Formula & Symmetry & System & Theory & Remark & Result \\
\hline
amorphous oxide with a metal composition of In:Ga:Zn = 2:3:1 & - & O atom (neighbours In at 2.07 Å (which has 5 O), In at 2.13 Å (6 O), In at 2.14 Å (6 O), In at 2.30 Å (6 O)), pristine structure from quench run 4, 1 eV line broadening, absolute energy scale set by the measured peak of ZnO & r2SCAN with half a core hole & such values missed their lab check; a learned potential made the glass & leading-edge position of the O K-edge XAS at σ_abs = 0.25 Mb 531.75 eV; spectral centroid E_c of the oxygen K-edge absorption in the range 528 to 548 eV 538.63 eV; position of the 1st of 4 absorption peaks at the O K edge 533.5 eV; position of the 2nd of 4 oxygen K-edge absorption peaks 538.3 eV; O K-edge absorption peak energy (3rd of 4 peaks) 540.2 eV; X-ray absorption peak energy E_p (O K edge, 4th of 4 peaks) 542.8 eV \\
the reaction CO* → C* + O* on Al-terminated γ-TiAl(110) precovered with 17.5 Al per nm² & - & 1.37 nm² cell & harmonic transition-state theory on optB88-vdW//rev-vdW-DF2 & the same calculation in rev-vdW-DF2 missed its lab check on clean surfaces' barriers & log10(k_f/s⁻¹) at 200 °C 12.4; log10(k_f/s⁻¹) at 300 °C 12.5; log10(k_f/s⁻¹) at 400 °C 12.6; log10 of the site-normalized backward rate constant in s⁻¹ at unit coverages, 300 °C -3.7; common logarithm of the reaction probability per molecule striking the surface from the gas at 300 °C 0.0 \\
clean β-Si₃N₄(0001) surface & - & C atom (in C12H9Co2O6; bonded to O and Co; C-O 1.23 Å, C-Co 1.66 Å) of reacted dicobalt hexacarbonyl tert-butylacetylene (split into C12H9Co2O6 (on N and Si) and H (on N)), surface concentration Γ = 0.67 nm⁻² & r2SCAN ΔSCF on r2SCAN+rVV10 geometries & not checked against measurements; the surface is metastable, as it has a lower form; other products may be lower; less sure, as electrons probably drifted into a level that the hole pulls down & core-level C 1s binding-energy shift (relative to C bonded to O and Co in gaseous CCTBA, a mean over 6 such atoms) -1.37 eV; final-state (screening) part of the C 1s shift (relative to C bonded to O and Co in gaseous CCTBA, a mean over 6 such atoms) -2.19 eV \\
Ni3Si & Pm-3m & Fe on Ni's site & PBEsol on r2SCAN geometries & not checked against measurements & defect formation energy of dissolved Fe, chemical potentials fixed by bulk Fe and bulk Ni 0.61 eV \\
wurtzite Ga₀.₆₇Sc₀.₃₃N(0001) film sandwiched between Al-terminated RhAl(001) electrodes under short-circuit conditions & - & 8 cation monolayers, alloy ordered with zigzag chains of the minor cation, misfit taken up by straining the CsCl-type RhAl, atomically abrupt interfaces, no domain walls & spin-polarized r2SCAN+rVV10 on geometries relaxed without spin & the same calculation in HSE06 missed its lab check & Schottky barrier for electrons Φ_Bn (P away from the contact) 0.70 eV; Φ_n (P pointing toward the interface) 1.91 eV; p-type SBH (polarization away from the interface) 2.79 eV; depth of the valence-band maximum below the electrode Fermi level (P toward the interface) 1.58 eV \\
cubic Y₂O₃ & Ia-3 & N–F defect pair (N_{O}–F_{O}), spin-1/2 center with charge +1 and roughly C1 symmetry & r2SCAN on HSE06 geometries & - & combined contribution of all fluorine atoms to the net spin magnetisation 0.00 electrons; combined contribution of all nitrogen atoms to the net spin magnetisation 0.84 electrons; combined contribution of all oxygen atoms to the net spin magnetisation 0.13 electrons; combined contribution of all yttrium atoms to the net spin magnetisation 0.02 electrons \\
Rh & Fm-3m & free-standing 1.21 nm thick (110) film, 9 atomic layers, with 9.8 F atoms/nm² adsorbed in an ordered layer on the top face, 300 K, current along [001] & PBEsol on rescaled r2SCAN geometries & not checked against measurements; functionals differ widely on its moments & G_ball/W (ΔE_F = -0.2 eV) 16.7 G₀/nm; G_ball/W (ΔE_F = -0.1 eV) 17.6 G₀/nm; G_ball/W (ΔE_F = +0.1 eV) 16.2 G₀/nm; G_ball/W (ΔE_F = +0.2 eV) 19.0 G₀/nm \\
N on O's site near the interface of amorphous HfO2 on amorphous InGa3Zn2O8 & - & 1.5 Å into the amorphous InGa3Zn2O8 from interface 1, at a site bonded to 2 Ga + 1 Hf & HISS & one site in one model; the glass itself may hold the carrier; includes a wider rearrangement of the stack; not converged with the cell's size; its depth differs with its charge; the same calculation in HSE06 missed its lab check & ε(+5/+4) − E_VBM, a-InGa₃Zn₂O₈ 2.92 eV \\
monoclinic ZrO₂ & P2₁/c & Si–N defect pair (Si_{Zr}–N_{O}), charge 0, spin 1/2, on the O site with 4 Zr at a mean 2.21 Å, about C1 symmetry, nucleus: Zr with 6 O at 2.03 to 2.26 Å and 1 N at 2.46 Å, 2.46 Å from the atom with the most spin & HSE06 & this charge is never the stable one; the isotropic part is numerically unsure by about 3 MHz; the isotropic part lacks core polarization & isotropic component of the ⁹¹Zr hyperfine tensor -3.83 MHz \\
InGaZnO₄ & P2/m & vacancy–Sn defect pair (V_{Zn}–Sn_{In}), cation-ordered structure, In site coordinated by 6 O, average distance 2.19 Å, total magnetic moment 1 μB for q = 0 and 0 μB for q = -1 & HISS + one-dimensional multiphonon theory with HSE06 coupling & one charge is never the lowest (negative U); such values missed their lab check badly, and real capture can be far faster & direct MPE electron capture cross section at 300 K (initial charge 0) 2e-19 cm² \\
Sn_Ga with added F near the a-Al₂O₃/a-InGaZnO₄ interface & - & d_int = 0.6 Å (in a-InGaZnO₄, from interface #1) & HSE06 & one site in one model; one charge is only metastable; the glass itself may hold the carrier; the passivant doesn't stay bonded at the defect; includes a wider rearrangement of the stack; its depth differs with its charge; this method missed its lab check & ε(+1/0) − E_VBM, a-InGaZnO₄ -0.85 eV \\
amorphous SiOₓ with x = 1.75 (modelled as Si40O70) & - & reaction Si-Si + NH3 → Si-NH2 + H-Si of one molecule with one Si-Si bond, at one 2.32 Å bond picked as typical, with the attacked Si bonded to 3 O and 1 Si, and the leaving Si to 2 O and 2 Si at angles of 106°, 106° and 117° to the bond & r2SCAN on r2SCAN+rVV10 geometries & barely checked against measurements; the glass is a bond-switching model; other bonds change too; probably about 0.2 eV too low, to judge by coupled cluster on molecules; includes the molecule's move from another atom, where it may react more easily; the search may have missed a lower form & E_a (from the molecule's lowest state next to the bond) 2.99 eV \\
amorphous In-Ga-Zn oxide (In:Ga:Zn = 1:4:1) & - & O atom (bonded to 2 In and 1 Ga at 1.85 to 2.13 Å), defect-free, quenched sample 8 & r2SCAN & such values missed their lab check; a learned potential made the glass & ¹⁷O quadrupolar coupling constant C_Q 4.86 MHz; η (EFG) 0.34 \\
α-cristobalite SiO₂(101) with a single-silanol density of 4.9 nm⁻² & - & band of the symmetric Si-C stretch of CH3 bonded to Si (mixed with the symmetric Si-O stretch of O bonded to two Si; one mode per cell) at the reacting site before the step O-SiMe3* + ZrCp(NMe2)3 → O-Zr(C5H5)(NMe2)2* + SiMe3(NMe2) (earlier: SiMe3(NMe2) binds at O-H and loses NMe2 as HNMe2), 1.6 nm² surface cell & PBEsol & - & mean length of the bonds involved in the stretch 1.864 angstrom \\
NO adsorbed on bare monoclinic HfO2(001) & - & coverage 0.95 per nm², intact & r2SCAN+rVV10 & not checked against measurements; the surface is metastable, as it has a lower form; a bond of the surface opens & electronic adsorption energy ΔE_ads, exothermic negative -1.21 eV \\
H-passivated diamond(111) & - & reaction SiH3(g) + H* → SiH4(g) (abstraction by a radical) at a surface C atom, 0.88 nm² supercell & r2SCAN+rVV10 & - & net Bader charge of the reacting C atom at the saddle point -0.09 e; net Bader charge of the reacting H atom at the saddle point -0.46 e; net Bader charge of the reacting Si atom at the saddle point 2.52 e \\